Within r2SCAN, NaTl-type LiGa (remark: without LO-TO splitting) is found to have an ω_max(Γ) of 360 cm⁻¹. hexagonal close-packed aluminium was studied in PET-MAD-S 1.6 (machine-learned potential) (remark: without LO-TO splitting), where its ω_max(Γ) equals 331 cm⁻¹.